DFT results

- NiMn2F6 (#146): r²SCAN+U net magnetic moment 0.2 μB per atom